Calculated properties

At the PBEsol level, a neutral Pd vacancy (next to 9 Pd and 3 Pt) in Pt2Pd5 in C2/m (28-atom cell) shows an electronic DOS in a window of about ±0.4 eV centered on the Fermi energy of 1.599 states/eV per atom.

At the PBEsol level, BaIrF6 in R-3m shows an electronic DOS in a window of about ±0.4 eV centered on the Fermi energy of 0.640 states/eV per atom, a spin polarization near the Fermi level of -59.10 % and a highest spin moment of any atom of 0.550 Bohr magnetons.

According to PBEsol, Sc substituting for Ti in TiNbGe in P4/nmm (1 in 8) has an electronic DOS in a window of about ±0.4 eV centered on the Fermi energy of 0.679 states/eV per atom.

At the PBEsol level, a Mg atom occupying a Cr lattice site in cubic chromium nitride (1 of 16 replaced) (remark: not the ground state) shows an electronic DOS in a window of about ±0.4 eV centered on the Fermi energy of 0.968 states/eV per atom, a spin polarization near the Fermi level of 49.37 % and a highest spin moment of any atom of 1.794 Bohr magnetons.

According to TM, Li substituting for Ni (site 2 of 2) in CoNi3Al4 in Pmmm (1 in 12) (remark: doubtful: the cells may be in different spin or electronic states, so their differences needn't come from the stated change) has an electronic DOS in a window of about ±0.4 eV centered on the Fermi energy of 0.459 states/eV per atom and a net magnetic moment of the simulation cell (spin only) of 1.83 Bohr magnetons.

At the TM level, SnTaS2Se2 in P-1, #2 shows an electronic DOS in a window of about ±0.4 eV centered on the Fermi energy of 0.328 states/eV per atom.

According to r²SCAN, a Li atom occupying a Cu lattice site (site 1 of 3) in Cu3Co7 in P3m1, #156 (8.33% Li-doped) has an electronic DOS in a window of about ±0.4 eV centered on the Fermi energy of 0.670 states/eV per atom, a spin polarization near the Fermi level of -59.63 %, a net magnetic moment of the simulation cell (spin only) of 48.48 Bohr magnetons and a highest spin moment of any atom of 1.866 Bohr magnetons.

According to PBEsol, Al2RuCo3Nb4 in C2, #5 has an electronic DOS in a window of about ±0.4 eV centered on the Fermi energy of 0.949 states/eV per atom and a Γ-point frequency of the computational cell's topmost phonon branch of 422.4 cm-1.

At the r2SCAN+rVV10 level, RhRu3Zr4 in Amm2, #38 shows an electronic DOS in a window of about ±0.4 eV centered on the Fermi energy of 0.550 states/eV per atom.

At the HSE06 level, an In atom occupying a Ta lattice site in Re3TaS4Te4 in R3m, #160 (1 of 4 replaced) shows an electronic DOS in a window of about ±0.4 eV centered on the Fermi energy of 0.274 states/eV per atom.

At the HSE06 level, a neutral V vacancy in VNi2Al in P4/mmm (32-atom cell) shows an electronic DOS in a window of about ±0.4 eV centered on the Fermi energy of 0.568 states/eV per atom.

At the HISS level, a neutral Al vacancy defect in AlPtSr2 in R3m, #160 (calculated in a cell of 28 atoms) shows an electronic DOS in a window of about ±0.4 eV centered on the Fermi energy of 0.603 states/eV per atom.

At the r2SCAN+D3(BJ)-ATM level, Ta2AuAl in Immm shows an electronic DOS in a window of about ±0.4 eV centered on the Fermi energy of 0.546 states/eV per atom.

According to HSE06, neutral interstitial N in Al7Ag4 in P1, #1 (calculated in a cell of 33 atoms) has an electronic DOS in a window of about ±0.4 eV centered on the Fermi energy of 0.261 states/eV per atom.

According to r²SCAN, a W atom occupying a Mo lattice site in Mo3Zn2O8 in P63mc, #186 (1 of 6 replaced) (remark: doubtful: this method may have relaxed the cell to another structure than the given one) has an electronic DOS in a window of about ±0.4 eV centered on the Fermi energy of 0.057 states/eV per atom.

According to r²SCAN, a Cu atom occupying a Pt lattice site in Pt2RuNb in P4/mmm, #123 (12.5% Cu-doped) has an electronic DOS in a window of about ±0.4 eV centered on the Fermi energy of 0.495 states/eV per atom.

At the r2SCAN+SOC level, a neutral Si-on-Ge antisite defect in WTaGe2Si2 in P4/mmm, #123 (calculated in a cell of 24 atoms) shows an electronic DOS in a window of about ±0.4 eV centered on the Fermi energy of 0.226 states/eV per atom.

According to PBEsol, Zn substituting for In in Mg2NbIn in P4/mmm (1 in 8) has an electronic DOS in a window of about ±0.4 eV centered on the Fermi energy of 0.416 states/eV per atom.

At the HSE06 level, Pd2CoFeP2 in P-4m2, #115 shows an electronic DOS in a window of about ±0.4 eV centered on the Fermi energy of 0.338 states/eV per atom.

At the PBEsol level, a Sr atom occupying a Ca lattice site in Ga4Pd2RuCa in R-3m, #166 (1 of 4 replaced) shows an electronic DOS in a window of about ±0.4 eV centered on the Fermi energy of 0.403 states/eV per atom.

At the r²SCAN level, neutral interstitial O in Sn3Si4C3 in P1, #1 (calculated in a cell of 30 atoms) shows an electronic DOS in a window of about ±0.4 eV centered on the Fermi energy of 0.148 states/eV per atom.

At the LDA level, Bi6Sb3AsSe4 in P1, #1 shows an electronic DOS in a window of about ±0.4 eV centered on the Fermi energy of 0.321 states/eV per atom.

According to LDA, an Al atom occupying an In lattice site in alpha′-InAg3 (1 of 8 replaced) (remark: doubtful) has an electronic DOS in a window of about ±0.4 eV centered on the Fermi energy of 0.322 states/eV per atom.

According to OFR2, Hf4MgS8 in C2/m, #12 has an electronic DOS in a window of about ±0.4 eV centered on the Fermi energy of 0.350 states/eV per atom.

According to optB88-vdW, MoWTi2S8 in Imm2, #44 (remark: doubtful: the average over energy may be far from the value at the Fermi level itself, and can even change the other way) has an electronic DOS in a window of about ±0.4 eV centered on the Fermi energy of 0.284 states/eV per atom.

At the HSEsol level, a neutral native Sn interstitial in Sn3Hf5 in P63/mcm, #193 (calculated in a cell of 32 atoms) shows an electronic DOS in a window of about ±0.4 eV centered on the Fermi energy of 0.370 states/eV per atom.

At the PBEsol level, Sn4Au3Ag3Sb4 in P-1, #2 shows an electronic DOS in a window of about ±0.4 eV centered on the Fermi energy of 0.413 states/eV per atom.

According to optB88-vdW, an As atom occupying a Ge lattice site in Rh6HfGe3P in P-6m2, #187 (1 of 9 replaced) has an electronic DOS in a window of about ±0.4 eV centered on the Fermi energy of 0.479 states/eV per atom.

At the revTPSS level, Al3MoSc4 in I4/mmm, #139 (remark: doubtful: the average over energy may be far from the value at the Fermi level itself, and can even change the other way) shows an electronic DOS in a window of about ±0.4 eV centered on the Fermi energy of 0.673 states/eV per atom.

At the LDA level, a neutral Sr vacancy defect in Rh4MgSr in F-43m, #216 (calculated in a cell of 24 atoms) shows an electronic DOS in a window of about ±0.4 eV centered on the Fermi energy of 1.250 states/eV per atom.

At the HSE06 level, MgZr2Al in P4/mmm shows an electronic DOS in a window of about ±0.4 eV centered on the Fermi energy of 0.611 states/eV per atom.

At the SG4 level, a neutral Ti vacancy defect (8-fold site) in AlInCu2Ni2Ti2 in P-4m2, #115 (calculated in a cell of 32 atoms) shows an electronic DOS in a window of about ±0.4 eV centered on the Fermi energy of 0.604 states/eV per atom.